Computed values

Calculations on the aqueous conversion of [Ce(C2H3O2)(OH)(H2O)6]²⁺ (tricapped trigonal prismatic, singlet, ligand bound by 2 carboxyl O) to [Ce(C2H3O2)(OH)(H2O)5]²⁺ (dodecahedral, singlet, ligand bound by 2 carboxyl O) (balanced by liquid water; ligand, in any protonation state: acetate) with LC-ωPBE-D3(BJ)/SMD//B3LYP-D4 with no outer waters (remark: not checked against measurements) yield a standard Gibbs energy change at 25 °C of -12.1 kJ/mol.

With ωB97M-V/SMD//B3LYP-D4 with 12 explicit outer waters and a learned potential's vibrations, we obtain for the aqueous conversion of [CoCl4(OH)]²⁻ (trigonal bipyramidal, quintet) to [CoCl4(OH)(H2O)]²⁻ (octahedral, singlet) (liquid water as the balancing species) (remark: not checked against measurements; unsure by about 10 kJ/mol) a standard Gibbs energy change at 25 °C of 11.0 kJ/mol.

Calculations on the aqueous conversion of [TeO(C2HO4)2(OH)3]⁻ (octahedral, singlet, ligand bound by 2 carboxyl O, protonated at carboxyl O ×2) to [TeO(C2O4)2(OH)]⁻ (octahedral, singlet, ligand bound by 4 carboxyl O) (balanced by liquid water; ligand, in any protonation state: oxalate) with ωB97M-V/SMD//B3LYP-D4 with 12 explicit outer waters and a learned potential's vibrations (remark: not checked against measurements; unsure by about 10 kJ/mol) yield a standard Gibbs energy change at 25 °C of 7.0 kJ/mol.

Calculations on the aqueous conversion of [Ba(C2HO4)(H2O)7]⁺ (tricapped trigonal prismatic, singlet, ligand bound by 2 carboxyl O, protonated at carboxyl O) to [Ba(C2HO4)(H2O)6]⁺ (dodecahedral, singlet, ligand bound by 2 carboxyl O, protonated at carboxyl O) (balanced by liquid water; ligand, in any protonation state: oxalate) with LC-ωPBE-D3(BJ)/SMD//B3LYP-D4 with no outer waters (remark: not checked against measurements) yield a standard Gibbs energy change at 25 °C of -1.3 kJ/mol.

Calculations on the aqueous conversion of [Te(C2HO4)(OH)3] (seesaw, singlet, ligand bound by 1 carboxyl O, protonated at carboxyl O) to [Te(C2O4)(OH)2(H2O)] (square pyramidal, singlet, ligand bound by 2 carboxyl O) (balanced by liquid water; ligand, in any protonation state: oxalate) with PBE0-D3(BJ)/SMD//B3LYP-D4 with no outer waters (remark: not checked against measurements) yield a standard Gibbs energy change at 25 °C of 8.2 kJ/mol.

Calculations on the aqueous conversion of [Ce(NO3)(H2O)7]²⁺ (capped square antiprismatic, doublet, ligand bound by 2 O) to [Ce(NO3)(H2O)6]²⁺ (dodecahedral, doublet, ligand bound by 2 O) (balanced by liquid water; ligand, in any protonation state: nitrate) with LC-ωPBE-D3(BJ)/SMD//B3LYP-D4 with no outer waters (remark: not checked against measurements) yield a standard Gibbs energy change at 25 °C of -3.4 kJ/mol.

With LC-ωPBE-D3(BJ)/SMD//B3LYP-D4 with no outer waters, we obtain for the aqueous conversion of [Zr(C3H2O4)(OH)(H2O)4]⁺ (distorted pentagonal bipyramidal, singlet, ligand bound by 2 carboxyl O) to [Zr(C3H2O4)(OH)(H2O)3]⁺ (octahedral, singlet, ligand bound by 2 carboxyl O) (balanced by liquid water; ligand, in any protonation state: malonate) (remark: not checked against measurements) a standard Gibbs energy change at 25 °C of 5.6 kJ/mol.

Calculations on the aqueous conversion of [Co(C4H5O6)(H2O)4]²⁺ (octahedral, singlet, ligand bound by 1 alcohol OH and 1 carboxyl O, protonated at alcohol O, carboxyl O and coordinated alcohol O) to [Co(C4H5O6)(H2O)5]²⁺ (octahedral, quintet, ligand bound by 1 carboxyl O, protonated at alcohol O and carboxyl O ×2) (balanced by liquid water; ligand, in any protonation state: L-tartrate) with LC-ωPBE-D3(BJ)/SMD//B3LYP-D4 with no outer waters (remark: not checked against measurements) yield a standard Gibbs energy change at 25 °C of 35.8 kJ/mol.

With r²SCAN-D4/SMD//B3LYP-D4 with no outer waters, we obtain for the aqueous conversion of [Ga(C2H3O2)3(H2O)3] (octahedral, singlet, ligand bound by 3 carboxyl O) to [Ga(C2H3O2)3(H2O)] (octahedral, singlet, ligand bound by 5 carboxyl O) (balanced by liquid water; ligand, in any protonation state: acetate) (remark: not checked against measurements) a standard Gibbs energy change at 25 °C of 8.6 kJ/mol.

With LC-ωPBE-D3(BJ)/SMD//B3LYP-D4 with no outer waters, we obtain for the aqueous conversion of [Bi(C5H7O2)(OH)(H2O)2]⁺ (roughly square pyramidal, singlet, ligand bound by 2 carbonyl O) to [Bi(C5H7O2)(OH)(H2O)3]⁺ (pentagonal pyramidal, singlet, ligand bound by 2 carbonyl O) (balanced by liquid water; ligand, in any protonation state: acetylacetonate) (remark: not checked against measurements) a standard Gibbs energy change at 25 °C of 6.1 kJ/mol.

Calculations on the aqueous conversion of [Cu(C6H6NO6)(H2O)2]⁻ (octahedral, doublet, ligand bound by 1 amine N and 3 carboxyl O) to [Cu(C6H6NO6)(H2O)2]⁻ (square pyramidal, doublet, ligand bound by 1 amine N and 2 carboxyl O) (ligand, in any protonation state: nitrilotriacetate) with ωB97M-V/SMD//B3LYP-D4 with no outer waters (remark: not checked against measurements) yield a standard Gibbs energy change at 25 °C of 16.9 kJ/mol.

With PBE0-D3(BJ)/SMD//B3LYP-D4 with no outer waters, we obtain for the aqueous conversion of [In(C2HO4)(H2O)5]²⁺ (octahedral, singlet, ligand bound by 1 carboxyl O, protonated at carboxyl O) to [In(C2HO4)(H2O)6]²⁺ (pentagonal bipyramidal, singlet, ligand bound by 1 carboxyl O, protonated at carboxyl O) (balanced by liquid water; ligand, in any protonation state: oxalate) (remark: not checked against measurements) a standard Gibbs energy change at 25 °C of 24.0 kJ/mol.

With PBE0-D3(BJ)/SMD//B3LYP-D4 with no outer waters, we obtain for the aqueous conversion of [Ru(C4H3O6)(OH)(H2O)2] (octahedral, triplet, ligand bound by 1 alcohol O and 2 carboxyl O, protonated at alcohol O) to [Ru(C4H4O6)(OH)2(H2O)2] (octahedral, singlet, ligand bound by 1 alcohol O and 1 carboxyl O, protonated at alcohol O and carboxyl O) (balanced by liquid water; ligand, in any protonation state: L-tartrate) (remark: not checked against measurements) a standard Gibbs energy change at 25 °C of 27.7 kJ/mol.

With r²SCAN-D4/SMD//B3LYP-D4 with no outer waters, we obtain for the aqueous conversion of [Cd(C2H7NO)2(H2O)2]²⁺ (distorted octahedral, singlet, ligand bound by 2 alcohol OH and 2 amine N, protonated at coordinated alcohol O ×2) to [Cd(C2H7NO)2(H2O)]²⁺ (square pyramidal, singlet, ligand bound by 2 alcohol OH and 2 amine N, protonated at coordinated alcohol O ×2) (balanced by liquid water; ligand, in any protonation state: ethanolamine) (remark: not checked against measurements) a standard Gibbs energy change at 25 °C of 8.1 kJ/mol.

Calculations on the aqueous conversion of [Ti(SO4)2(H2O)4] (pentagonal bipyramidal, singlet, ligand bound by 3 sulfuryl O) to [Ti(HSO4)(SO4)(OH)(H2O)3] (octahedral, singlet, ligand bound by 2 sulfuryl O, protonated at sulfuryl O) (balanced by liquid water; ligand, in any protonation state: sulfate) with PBE0-D3(BJ)/SMD//B3LYP-D4 with no outer waters (remark: not checked against measurements) yield a standard Gibbs energy change at 25 °C of -20.4 kJ/mol.

Calculations on the aqueous conversion of [Fe(C2HO4)(H2O)4]⁺ (octahedral, quintet, ligand bound by 2 carboxyl O, protonated at carboxyl O) to [Fe(C2HO4)(H2O)5]⁺ (octahedral, quintet, ligand bound by 1 carboxyl O, protonated at carboxyl O) (balanced by liquid water; ligand, in any protonation state: oxalate) with ωB97M-V/SMD//B3LYP-D4 with no outer waters (remark: not checked against measurements) yield a standard Gibbs energy change at 25 °C of 16.1 kJ/mol.

Calculations on the aqueous conversion of [InBr2(H2O)4]⁺ (octahedral, singlet) to [InBr2(H2O)3]⁺ (trigonal bipyramidal, singlet) (balanced by liquid water) with ωB97M-V/SMD//B3LYP-D4 with no outer waters (remark: not checked against measurements) yield a standard Gibbs energy change at 25 °C of 18.0 kJ/mol.

With ωB97M-V/SMD//B3LYP-D4 with no outer waters, we obtain for the aqueous conversion of [Zr(C5H8NO4)(OH)3(H2O)] (distorted octahedral, singlet, ligand bound by 2 carboxyl O, protonated at amine N) to [Zr(C5H7NO4)(OH)2(H2O)2] (pentagonal bipyramidal, singlet, ligand bound by 1 amine N and 2 carboxyl O) (balanced by liquid water; ligand, in any protonation state: L-glutamate) (remark: not checked against measurements) a standard Gibbs energy change at 25 °C of 5.3 kJ/mol.

Calculations on the aqueous conversion of [ZnI2(H2O)2] (tetrahedral, singlet) to [ZnI2(H2O)4] (octahedral, singlet) (liquid water as the balancing species) with r²SCAN-D4/SMD//B3LYP-D4 with no outer waters (remark: not checked against measurements) yield a standard Gibbs energy change at 25 °C of 30.5 kJ/mol.

With ωB97M-V/SMD//B3LYP-D4 with no outer waters, we obtain for the aqueous conversion of [Bi(C2H8N2)2(H2O)4]³⁺ (distorted dodecahedral, singlet, ligand bound by 4 amine N) to [Bi(C2H8N2)(C2H9N2)(OH)(H2O)2]³⁺ (pentagonal pyramidal, singlet, ligand bound by 3 amine N, protonated at amine N) (balanced by liquid water; ligand, in any protonation state: ethylenediamine) (remark: not checked against measurements) a standard Gibbs energy change at 25 °C of -6.8 kJ/mol.

Calculations on the aqueous conversion of [La(C2HO4)(H2O)7]²⁺ (capped square antiprismatic, singlet, ligand bound by 2 carboxyl O, protonated at carboxyl O) to [La(C2HO4)(H2O)6]²⁺ (dodecahedral, singlet, ligand bound by 2 carboxyl O, protonated at carboxyl O) (balanced by liquid water; ligand, in any protonation state: oxalate) with PBE0-D3(BJ)/SMD//B3LYP-D4 with no outer waters (remark: not checked against measurements) yield a standard Gibbs energy change at 25 °C of -5.4 kJ/mol.

With ωB97M-V/SMD//B3LYP-D4 with no outer waters, we obtain for the aqueous conversion of [WCl2(OH)2(H2O)2] (octahedral, triplet) to [WOCl2(H2O)3] (octahedral, singlet) (liquid water as the balancing species) (remark: not checked against measurements) a standard Gibbs energy change at 25 °C of 21.9 kJ/mol.

With LC-ωPBE-D3(BJ)/SMD//B3LYP-D4 with no outer waters, we obtain for the aqueous conversion of [La(C2H4NO2)2(H2O)5]⁺ (capped square antiprismatic, singlet, ligand bound by 2 amine N and 2 carboxyl O) to [La(C2H4NO2)2(H2O)6]⁺ (capped square antiprismatic, singlet, ligand bound by 1 amine N and 2 carboxyl O) (balanced by liquid water; ligand, in any protonation state: glycinate) (remark: not checked against measurements) a standard Gibbs energy change at 25 °C of 21.0 kJ/mol.

Calculations on the aqueous conversion of [Zr(C7H4O3)(H2O)6]²⁺ (square antiprismatic, singlet, ligand bound by 1 carboxyl O and 1 phenolic O) to [Zr(C7H5O3)(OH)(H2O)4]²⁺ (pentagonal bipyramidal, singlet, ligand bound by 1 carboxyl O and 1 phenolic O, protonated at carboxyl O) (balanced by liquid water; ligand, in any protonation state: salicylate) with LC-ωPBE-D3(BJ)/SMD//B3LYP-D4 with no outer waters (remark: not checked against measurements) yield a standard Gibbs energy change at 25 °C of -7.4 kJ/mol.